Fe4NiPtB6 [Amm2] (1 + 1 superlattice) was studied in DFT-PBEsol (remark: doubtful: the average over energy may be far from the value at the Fermi level itself, and can even change the other way), where its density of electronic states g(E) within roughly 0.4 eV on either side of the Fermi level equals 0.577 states/eV per atom and its spin polarization around the Fermi energy equals -27.75 %.
Hf2TiCrN4 [P-3m1] (m/n superlattice, m = 1, n = 1) was studied in DFT-r2SCAN, where its density of electronic states g(E) within roughly 0.4 eV on either side of the Fermi level equals 0.313 states/eV per atom, its spin polarization around the Fermi energy equals 6.94 % and its largest atomic spin magnetic moment equals 2.562 Bohr magnetons.
Within DFT-PBE, ordered Hf2.5Ti2.5Nb [Pm] (m/n superlattice, m = 1, n = 1) is found to have a density of electronic states g(E) within roughly 0.4 eV on either side of the Fermi level of 1.380 states/eV per atom.
ordered TiTa0.5Nb0.5CuRu [Pmmm] (m/n superlattice, m = 1, n = 1) was studied in WC, where its density of electronic states g(E) within roughly 0.4 eV on either side of the Fermi level equals 0.781 states/eV per atom.
Within r²SCAN+rVV10, GeSiCSn [P3m1] is found to have a density of electronic states g(E) within roughly 0.4 eV on either side of the Fermi level of 0.058 states/eV per atom.
ZrScRu6C2 [P4/mmm] (m/n superlattice, m = 1, n = 1) was studied in DFT-PBEsol, where its density of electronic states g(E) within roughly 0.4 eV on either side of the Fermi level equals 0.448 states/eV per atom.
Within DFT-PBE, MoWN2 [P3m1] (4 + 4 superlattice) is found to have a density of electronic states g(E) within roughly 0.4 eV on either side of the Fermi level of 0.386 states/eV per atom.
CuAgPdSn [P21] (2 + 2 superlattice) was studied in DFT-r2SCAN, where its density of electronic states g(E) within roughly 0.4 eV on either side of the Fermi level equals 0.327 states/eV per atom.
Within revPBE, ZrTi [P-3m1] (4 + 4 superlattice) is found to have a density of electronic states g(E) within roughly 0.4 eV on either side of the Fermi level of 1.285 states/eV per atom.
TiNbRe2 [C2/m] was studied in LAK, where its density of electronic states g(E) within roughly 0.4 eV on either side of the Fermi level equals 0.569 states/eV per atom.
Zr4CN3 [C2/m] was studied in DFT-PBEsol, where its density of electronic states g(E) within roughly 0.4 eV on either side of the Fermi level equals 0.288 states/eV per atom.
MoB2 [P6_3/mmc] was studied in DFT-r2SCAN, where its density of electronic states g(E) within roughly 0.4 eV on either side of the Fermi level equals 0.248 states/eV per atom.
Sc [Fm-3m] was studied in DFT (LDA), where its density of electronic states g(E) within roughly 0.4 eV on either side of the Fermi level equals 1.663 states/eV per atom.
Within DFT-r2SCAN, BaSrTaSnO6 [P4mm] (m/n superlattice, m = 1, n = 1) is found to have a density of electronic states g(E) within roughly 0.4 eV on either side of the Fermi level of 0.242 states/eV per atom.
RuPtIr2Co2 [Pm] (1 + 1 superlattice) was studied in DFT-PBEsol, where its density of electronic states g(E) within roughly 0.4 eV on either side of the Fermi level equals 1.206 states/eV per atom, its spin polarization around the Fermi energy equals -9.87 % and its largest atomic spin magnetic moment equals 1.475 Bohr magnetons.
Within RPBE, VSnSe4 [P-3m1] is found to have a density of electronic states g(E) within roughly 0.4 eV on either side of the Fermi level of 0.488 states/eV per atom, a spin polarization around the Fermi energy of 68.82 % and a largest atomic spin magnetic moment of 1.294 Bohr magnetons.
Within DFT (LDA), CoNiCu [Imm2] is found to have a density of electronic states g(E) within roughly 0.4 eV on either side of the Fermi level of 1.140 states/eV per atom, a spin polarization around the Fermi energy of -67.11 % and a largest atomic spin magnetic moment of 1.576 Bohr magnetons.
Within DFT-r2SCAN, ordered Sr0.5Ca0.5 [Pmmm] (m/n superlattice, m = 3, n = 3) is found to have a density of electronic states g(E) within roughly 0.4 eV on either side of the Fermi level of 1.066 states/eV per atom.
CsCl-type CrFe (m/n superlattice, m = 1, n = 1) was studied in DFT (LDA), where its density of electronic states g(E) within roughly 0.4 eV on either side of the Fermi level equals 1.593 states/eV per atom, its spin polarization around the Fermi energy equals 55.10 % and its largest atomic spin magnetic moment equals 1.139 Bohr magnetons.
Within DFT-r2SCAN, AgNi2In [P4/mmm] is found to have a density of electronic states g(E) within roughly 0.4 eV on either side of the Fermi level of 0.453 states/eV per atom.
Cd2AsH [P4/mmm] was studied in DFT-PBEsol, where its density of electronic states g(E) within roughly 0.4 eV on either side of the Fermi level equals 0.256 states/eV per atom.
TiNbRu2Al4 [P-4m2] was studied in revPBE, where its density of electronic states g(E) within roughly 0.4 eV on either side of the Fermi level equals 0.417 states/eV per atom.
Within DFT-PBE, V2TaTiC4 [P2/m] (m/n superlattice, m = 1, n = 1) (remark: doubtful: the average over energy may be far from the value at the Fermi level itself, and can even change the other way) is found to have a density of electronic states g(E) within roughly 0.4 eV on either side of the Fermi level of 0.429 states/eV per atom.
NbSiC2 [P6_3mc] was studied in PW91, where its density of electronic states g(E) within roughly 0.4 eV on either side of the Fermi level equals 0.399 states/eV per atom.
211 MAX phase Ti2AlC was studied in DFT-r2SCAN, where its density of electronic states g(E) within roughly 0.4 eV on either side of the Fermi level equals 0.357 states/eV per atom.
MnAs [P6_3/mmc] was studied in DFT-r2SCAN, where its density of electronic states g(E) within roughly 0.4 eV on either side of the Fermi level equals 0.474 states/eV per atom, its spin polarization around the Fermi energy equals -7.03 % and its largest atomic spin magnetic moment equals 3.142 Bohr magnetons. Measurements on it find an ordered moment of 2.7 μB (NiAs type, powder, for Mn, 293 K, magnetic form factor extrapolated to zero scattering vector, neutron diffraction).
Hf2ZrCN2 [P3m1] was studied in DFT-r2SCAN, where its density of electronic states g(E) within roughly 0.4 eV on either side of the Fermi level equals 0.254 states/eV per atom.
Within WC, PtNiSi2 [Pmn21] (remark: doubtful: the average over energy may be far from the value at the Fermi level itself, and can even change the other way) is found to have a density of electronic states g(E) within roughly 0.4 eV on either side of the Fermi level of 0.297 states/eV per atom.
Ta3Sb [Pm-3n] was studied in DFT-r2SCAN, where its density of electronic states g(E) within roughly 0.4 eV on either side of the Fermi level equals 0.418 states/eV per atom.
ordered Hf0.5Zr0.5VSiGe [Pmm2] (m/n superlattice, m = 1, n = 1) was studied in MS2, where its density of electronic states g(E) within roughly 0.4 eV on either side of the Fermi level equals 0.725 states/eV per atom.
Fe2CoNiB4 [Pm] (m/n superlattice, m = 2, n = 2) was studied in DFT-PBE, where its density of electronic states g(E) within roughly 0.4 eV on either side of the Fermi level equals 0.589 states/eV per atom, its spin polarization around the Fermi energy equals -37.82 % and its largest atomic spin magnetic moment equals 0.911 Bohr magnetons.
ZrNbCN [P4/nmm] (m/n superlattice, m = 2, n = 2) was studied in DFT-PBE, where its density of electronic states g(E) within roughly 0.4 eV on either side of the Fermi level equals 0.354 states/eV per atom.